First-principles data

Compound, Case, Method, Remark, Result
"SiH3(NMe2) adsorbed on TiN(111), with a full layer of F in the places of the next N", "coverage 1.08 per nm², intact", r2SCAN+rVV10, not checked against measurements; an idealized termination, adsorption energy E_ads (negative = exothermic) -0.44 eV
AlH3(N(CH3)3) adsorbed on Al-terminated γ-TiAl(110) precovered with 8.8 Cl per nm², 1.37 nm² cell, rev-vdW-DF2, this method missed its lab check on clean surfaces; the surface itself rearranges; the layer rearranges into a lower form than its reference; an adsorbed state may be short-lived; it may split as it lands; the layer has a lower arrangement that the search missed; the search may have missed a lower arrangement of the layer; may include a further rebuilding of the surface; the layer is metastable, E_ads (negative if bound) -1.97 eV
RuCp2 adsorbed on Ru(0001) precovered with 10.1 O per nm², 1.59 nm² cell, rev-vdW-DF2, this method missed its lab check on clean surfaces, E_ads (negative if bound) -1.02 eV; adsorption energy relative to that on the clean surface (positive = destabilized) 0.10 eV
CF2 on 4H-polytype SiC(000-1) whose top C atoms each carry one H, "coverage 1.02 per nm², intact", ωB97M-V//r2SCAN+rVV10, "not checked against measurements; at best metastable, as a reacted form is lower in r2SCAN+rVV10", adsorption energy E_ads (negative = exothermic) -0.14 eV
IrCp(CO)2 adsorbed on Ir(211) precovered with 1.6 (Cp) per nm², 1.82 nm² cell, RPBE//rev-vdW-DF2, the same calculation in rev-vdW-DF2 missed its lab check on clean surfaces, E_ads (negative if bound) -2.12 eV
SiMe3Cl adsorbed on bare amorphous HfO2, "coverage 0.84 per nm², intact", r2SCAN+rVV10, "not checked against measurements; one small patch, and a learned potential made the glass; at best metastable, as a reacted form is lower in r2SCAN+rVV10", adsorption energy E_ads (negative = exothermic) -1.08 eV
atomic Cl adsorbed on Ni/Si-terminated NiSi(111) precovered with 1.9 dmap per nm², "1.54 nm² cell, dmap: 1-dimethylamino-2-propoxide", rev-vdW-DF2, this method missed its lab check on clean surfaces; the layer has a lower arrangement that the search missed, E_ads (negative if bound) -3.85 eV
"acetic acid adsorbed on fluorinated monoclinic ZrO2(001), with 7.5 bridging F per nm²", "coverage 0.93 per nm², intact", ωB97M-V//r2SCAN+rVV10, not checked against measurements, adsorption energy E_ads (negative = exothermic) -1.56 eV
hydroxylated wurtzite ZnO(0001) (5.6 bridging OH per nm²) with adsorbed Mo(CO)6, "coverage 0.92 per nm², intact", ωB97M-V//r2SCAN+rVV10, not checked against measurements; the slab has an unscreened polarization field; a bond of the surface opens, adsorption energy E_ads (negative = exothermic) -1.16 eV
"SF6 over fluorinated c-In2O3(111) (bixbyite, 3.4 F_br per nm²)", "coverage 0.56 per nm², intact", r2SCAN+rVV10, not checked against measurements, adsorption energy E_ads (negative = exothermic) -0.47 eV
Al(CH2CHCH2)(C2H5)2 adsorbed on Al-terminated Ni2Al3(10-11), -, optB88-vdW//rev-vdW-DF2, the same calculation in rev-vdW-DF2 missed its lab check, "E_ads (negative if bound) -2.40 eV; E_form (ref. Al(s), CH4(g), H2(g)) 3.54 eV"
adsorbed SiH3N(CH3)2 on the silicon-terminated (10-12) surface of NbSi2 already bearing 3.9 N(CH3)2 per square nanometer, 1.53 nm² cell, RPBE//rev-vdW-DF2, the same calculation in rev-vdW-DF2 missed its lab check on clean surfaces; an adsorbed state may be short-lived, E_ads (negative if bound) 0.33 eV
"acetylacetone (enol) adsorbed on Ge(100)-(2×1), with one SH and one H on each dimer, and every SH on the same side of the row", "coverage 0.78 per nm², intact", rev-vdW-DF2//r2SCAN+rVV10, not checked against measurements, adsorption energy E_ads (negative = exothermic) -0.50 eV
H2 on Al/Ir-terminated IrAl(110) with 3.9 preadsorbed Al atoms/nm², 1.02 nm² cell, RPBE//rev-vdW-DF2, the same calculation in rev-vdW-DF2 missed its lab check on clean surfaces, E_ads (negative if bound) 0.01 eV
"NF3 adsorbed on fluorinated bixbyite Y2O3(111), with 3.1 bridging F per nm²", "coverage 0.52 per nm², intact", rev-vdW-DF2//r2SCAN+rVV10, "not checked against measurements; at best metastable, as a reacted form is lower in r2SCAN+rVV10", adsorption energy E_ads (negative = exothermic) -0.33 eV
"Cl2 adsorbed on fluorinated anatase TiO2(101), with 5.2 terminal F and 5.2 bridging F per nm²", "coverage 0.86 per nm², intact", ωB97M-V//r2SCAN+rVV10, not checked against measurements, adsorption energy E_ads (negative = exothermic) -0.25 eV